Computed values

Within r²SCAN with a full core hole, an O atom (neighbours Zn at 2.00 Å (which has 4 O), Zn at 2.00 Å (4 O), Zn at 2.09 Å (4 O), In at 2.16 Å (5 O); 3.21 Å from the defect) at an O vacancy (charge 0; the missing O was bonded to 2 In and 2 Zn; nearest metals In at 1.5 Å, In at 2.0 Å, Zn at 2.5 Å, Zn at 2.9 Å and Zn at 3.0 Å) in amorphous InZnO_x (In/Zn = 1/3) (remark: such values missed their lab check; a learned potential made the glass; includes a lasting rearrangement of the glass) is found to have an O K-edge onset energy relative to that of the same atom in the defect-free cell of 0.34 eV and a shift of the intensity-weighted mean energy of the O K-edge absorption vs. the same atom with the defect absent of 0.01 eV.

An O atom (neighbours Ga at 1.87 Å (which has 4 O), Zn at 1.89 Å (3 O), Zn at 1.99 Å (4 O), Zn at 2.37 Å (4 O); 2.66 Å from the defect) at an O vacancy (charge +2; the missing O was bonded to 1 Ga and 2 Zn; nearest metals Zn at 2.2 Å, Zn at 2.3 Å, Ga at 2.7 Å, Ga at 3.1 Å and Zn at 3.3 Å) in amorphous GaZnO_x (Ga/Zn = 1/5) was studied in LAK with a full core hole on r²SCAN geometries (remark: such values missed their lab check; a learned potential made the glass; includes a lasting rearrangement of the glass), where its O K-edge onset energy relative to that of the same atom in the defect-free cell equals -0.28 eV and its shift of the intensity-weighted mean energy of the O K-edge absorption vs. the same atom with the defect absent equals 0.00 eV.

Within LAK with a full core hole on r²SCAN geometries, an O atom (neighbours In at 2.08 Å (which has 3 O), In at 2.12 Å (5 O), In at 2.26 Å (5 O), In at 2.52 Å (6 O); 2.87 Å from the defect) at an O vacancy (charge 0; the missing O was bonded to 4 In; nearest metals In at 1.4 Å, In at 2.1 Å, In at 2.2 Å, In at 2.5 Å and In at 3.8 Å) in amorphous InGaZnO_x (In/Ga/Zn molar ratio 10/1/1) (remark: such values missed their lab check; a learned potential made the glass; it may ionize in a larger cell) is found to have an O K-edge onset energy relative to that of the same atom in the defect-free cell of -0.84 eV and a shift of the intensity-weighted mean energy of the O K-edge absorption vs. the same atom with the defect absent of -0.24 eV.

Within r²SCAN with a full core hole, an O atom (neighbours Ga at 1.88 Å (which has 4 O), Zn at 2.14 Å (4 O), In at 2.14 Å (5 O), In at 2.18 Å (6 O); 2.6 Å from the defect) at an O vacancy (charge 0; the missing O was bonded to 2 In and 2 Zn; nearest metals Zn at 1.4 Å, Zn at 1.5 Å, In at 2.4 Å, In at 2.6 Å and Zn at 3.6 Å) in amorphous InGaZnO_x (In/Ga/Zn molar ratio 3/1/1) (remark: such values missed their lab check; a learned potential made the glass) is found to have an O K-edge onset energy relative to that of the same atom in the defect-free cell of -0.34 eV and a shift of the intensity-weighted mean energy of the O K-edge absorption vs. the same atom with the defect absent of -0.06 eV.